Simulation summary

rutile TiO2, (110) film strained 50% of the way to the lattice of SnO2, space group Ima2 / r²SCAN+rVV10 (remark: not checked against measurements) / strain energy relative to the stress-free cell: 88.3 meV per formula unit / mean in-plane stress (positive if tensile): 11.8 GPa / strain imposed on the film's plane through the basal lattice constant (positive if tensile): 1.78 % / strain imposed on the film's plane through lattice constant c (positive if tensile): 4.24 %
Si(OEt)4 adsorbed on α-cristobalite SiO2(101) with 4.9 single silanols per nm², molecular adsorption, coverage 0.61 nm⁻² / ωB97M-V//r²SCAN+rVV10 (remark: the same calculation in r2SCAN+rVV10 missed its lab check) / adsorption energy (negative if bound): -1.35 eV
TiN(111), with a full layer of NH in the places of the next N, Cl atom (in Cl3Hf; bonded to Hf; accepting an H bond from N; one of 3 alike) of the adsorbed product of the step N-H* + HfCl4 → N-HfCl3* + HCl, coverage 1.08 per nm² / r²SCAN+rVV10 (remark: an idealized termination; the product may have lower forms) / bond length Cl-Hf: 2.41 Å / hydrogen-bond length from H to its acceptor (accepted from N): 2.24 Å / height above the adsorbate-free surface's top heavy atom: 2.9 Å
tetragonal (P42/nmc) ZrO2 with La on 12.5% of the cation sites and compensating vacancies on 3.12% of the O sites, clamped to the polar phase's (001) plane at -2% biaxial strain, in its own lowest orientation, one quasi-random Zr28La4O62 cell / r²SCAN+rVV10 (remark: the tetragonal cell is distorted, and is tetragonal only on average) / mean Born effective charge of La: 4.26 e / mean Born effective charge of Zr: 5.41 e / mean Born effective charge of O: -2.72 e